Compound & Symmetry & System & Functional & Formation energy [eV] \\
\hline
Ba4In2Te2S5 & P4/mbm & neutral Te vacancy, Te-rich & r2SCAN+rVV10 & 2.30 \\
orthorhombic ScNiAl$_{2}$ & #63 & neutral point defect $\mathrm{V_{Al}}$, under aluminum-rich conditions & r²SCAN & 2.94 \\
hexagonal SrPd$_{5}$ & #191 & neutral point defect $\mathrm{V_{Pd}}$, Wyckoff position 2c at (1/3, 2/3, 0), Pd-rich limit & r²SCAN & 0.88 \\
tetragonal Zr$_{5}$Te$_{4}$ & #87 & neutral point defect $\mathrm{V_{Zr}}$, Wyckoff site 8h, x = 0.31, y = 0.37, z = 0, zirconium-rich growth & r²SCAN & 1.59 \\
La2Zn6Ge3 & P-62m & neutral La vacancy, La-rich & r²SCAN & 3.62 \\
monoclinic Ta$_{6}$S & #15 & neutral point defect $\mathrm{V_{Ta}}$, Wyckoff site 8f, x = 0.06, y = 0.34, z = 0.59, Ta-rich chemical potential & r²SCAN & 2.97 \\
monoclinic LaCoC$_{2}$ & #9 & neutral point defect $\mathrm{V_{Co}}$, under cobalt-rich conditions & r²SCAN & 0.99 \\
SrIrO4 & C2/c & neutral O vacancy, site 8f at 0.22 0.33 0.15, O-rich & r²SCAN & 1.78 \\
orthorhombic Al$_{4}$CO$_{4}$ & #36 & neutral point defect $\mathrm{V_{Al}}$, 8b position, fractional coordinates (0.23, 0.34, 0.79), aluminum-rich conditions & r²SCAN & 9.77 \\
enargite-type Cu$_{3}$PSe$_{4}$ & - & neutral point defect $\mathrm{V_{Cu}}$, 4b position, fractional coordinates (0.25, 0.32, 0.49), copper-rich conditions & r²SCAN & -0.04 \\
hexagonal Sc$_{6}$IrTe$_{2}$ & #189 & neutral point defect $\mathrm{V_{Ir}}$, under iridium-rich conditions & r²SCAN & 3.12 \\
tetragonal ZnAl$_{2}$GeN$_{4}$ & #121 & neutral point defect $\mathrm{V_{Al}}$, under aluminum-rich conditions & r²SCAN & 9.41 \\